Computed values

- ThTe3 (P21/m, monoclinic), 2D sheet, N = 2 layers: HSE electron affinity χ 4.66 eV
- ordered Cd0.5Hg0.5Se0.5Te0.5 (R3m, rhombohedral), (11-20) surface, thickness t = 4.5 Å: GGA-PBEsol theoretical Eg^dir 1.474 eV